PBEsol on HSE06 geometries run on θ-Al₂O₃, complex of an O monovacancy and an O monovacancy, charge -1, spin 1/2, on the O site with 3 Al at a mean 1.83 Å and the O site with 3 Al at a mean 1.79 Å, about C1 symmetry, nucleus: Al with 3 O at 1.80 to 1.91 Å, 2.97 Å from the atom with the most spin (remark: the isotropic part lacks core polarization) finished: isotropic ²⁷Al HFCC = 135 MHz, b(²⁷Al) = (A_∥ − A_iso)/2 = 7.84 MHz
rev-vdW-DF2 run on clean (101̄0) facet of AlN, ordered monolayer of the amine C10H6F17N (R-NH2 → RNH2*, R = 1H,1H,2H,2H-perfluorodecyl), 3.24 molecules per nm², 1 per cell (remark: this kind of calculation missed its lab check; protons moved, so the layer isn't quite the equation's product) finished: monolayer thickness (top atom of the uncoated surface to top atom of the molecules, excluding H) = 12.9 angstrom
r2SCAN+rVV10 run on clean Si₀.₅Ge₀.₅(001)-2×1 slab, band of the Si-H stretch of SiH2 bonded to C and Si (2 modes per cell) at the reacting site after the step SiH3CH3(g) → SiH2CH3* + H* (at the two atoms of one dimer (bare Si and bare Si)), 2.5 nm² cell (remark: the product may have lower forms) finished: harmonic wavenumber of the lowest mode in the band = 2175 cm-1, harmonic frequency ω of the band's highest-frequency mode = 2193 cm-1, harmonic vibrational frequency for an electric field normal to the surface = 2193 cm-1, harmonic vibrational wavenumber for polarisation in the surface plane = 2181 cm-1
ωB97M-V//ωB97X-D3(BJ) run on gas-phase abstraction reaction of Br atoms with Ga(CH₃)₃ to give Ga(CH₂)(CH₃)₂ and HBr (remark: this method missed its lab check on activation energies; the saddle lies below the separated products) finished: activation enthalpy at 298 K relative to the separated reactants on the doublet surface = 41.0 kJ mol⁻¹
RPBE on r2SCAN geometries run on 4H-polytype SiC(0001) with a full layer of H, one on each top Si atom, recoil ejection of C from the surface, kick along the outward normal to the C atom, which has 4 C-Si bonds to the surface and lies 2.10 Å below the highest atom, 0.98 nm² cell at 0 K (remark: not checked against measurements) finished: unrelaxed removal energy of neutral C (all atoms fixed) = 12.40 eV
transition-state theory on r2SCAN+rVV10 run on one adsorbed Pt atom on an W(100) substrate (remark: this method missed its lab check on barriers; a lower route may have been missed; the slab's magnetism may be an artefact) finished: Γ_hop per path in the easiest direction at 25 °C = 0.0089 s⁻¹, Γ_hop per path in the easiest direction at 100 °C = 6.5 s⁻¹, Γ_hop per path in the easiest direction at 250 °C = 12000 s⁻¹, Γ_hop per path in the easiest direction at 400 °C = 760000 s⁻¹
r2SCAN meta-GGA run on amorphous oxide with a metal composition of In:Ga:Zn = 2:2:1, O atom (bonded to 2 In and 1 Ga; 3.46 Å from the defect) at interstitial H (charge -1; as a hydroxyl; nearest metals In at 2.6 Å, Ga at 2.7 Å, In at 2.8 Å, Ga at 2.8 Å and In at 2.8 Å) (remark: such values missed their lab check; a learned potential made the glass; metals trap two of the electrons, and in HSE06 such forms are almost never as stable as charge +1; includes a lasting rearrangement of the glass) finished: ¹⁷O QCC (C_Q) = 5.43 MHz, quadrupole asymmetry parameter η = 0.42
r2SCAN molecular dynamics run on clean Mo(110) surface after addition of 14.3 N/nm², recoil ejection of N from the surface, kick along the outward normal to the N atom, which has 2 N-Mo bonds to the surface and is outermost, 0.84 nm² cell at 0 K (remark: this method missed its lab check on differences between elements' cohesive energies; a weaker kick sends it skimming sideways, and might free it in the end) finished: min. recoil energy required for ejection = 7.94 eV, threshold recoil energy / frozen-atom removal energy = 1.16
PBE0-D3(BJ)/SMD//B3LYP-D4 run on Si-Si bond cleavage in SiF₃-SiH₂OH (a cluster model of silicon) by F⁻ in aqueous solution, 3 further explicit waters, etchant at 1 mol/L, associative path (remark: this method missed its lab check) finished: ΔG_PC relative to isolated reactants (T = 25 °C) = -135.1 kJ mol⁻¹
optB88-vdW//rev-vdW-DF2 run on atomic H adsorbed on Al-terminated RuAl(100) precovered with 2.5 Me-amd per nm², 1.61 nm² cell, Me-amd: N,N'-dimethylacetamidinate (remark: the same calculation in rev-vdW-DF2 missed its lab check on clean surfaces; the clean surface's cell may differ in width) finished: shift in adsorption energy vs. the clean surface (positive if weaker) = -0.20 eV
r2SCAN+rVV10 run on H-containing amorphous SiOCN (11 at.% H, simulated as Si₄₀O₄₀N₁₈C₁₀H₁₄), reaction Si-N + H2S → Si-SH + H-N of one molecule with one Si-N bond, at one 1.75 Å bond picked for a low product, with the attacked Si bonded to 2 O and 2 N, and the leaving N to 3 Si at angles of 125° and 126° to the bond, at the transition state (remark: the glass is a bond-switching model) finished: Bader charge on the attacked Si atom = 3.09 e, Bader effective charge of the departing N atom = -2.05 e, partial charge (Bader) on the molecule's S = -0.57 e, Bader charge q(H) of the transferred atom = 0.45 e
r2SCAN with HSE06 band edges run on ordered In₀.₅Al₀.₅P in P4̄m2, No. 115, Mg at the Al position, in the growth that favours it most, with chemical potentials relative to the elements of -1.25 eV for Mg and -1.31 eV for Al (remark: not checked against measurements) finished: E_form at the VBM (q = 0) = 1.31 eV, E_form at the VBM (q = -1) = 1.38 eV, formation energy for E_F in the middle of the band gap = 0.25 eV